First-principles data

r²SCAN on HSE06 geometries predicts that F on O's site next to Ga on Zr's site in monoclinic ZrO2 [P21/c] (charge +1, spin 1/2, on the O site with 3 Zr at a mean 2.09 Å, about C1 symmetry, nucleus: Zr with 7 O at 2.04 to 2.33 Å, 2.33 Å from the atom with the most spin) (remark: a lower, rearranged state exists) has a ⁹¹Zr nuclear quadrupole coupling constant (NQCC) of -36.3 MHz and a Voronoi atomic spin population ρ of -0.012 electrons.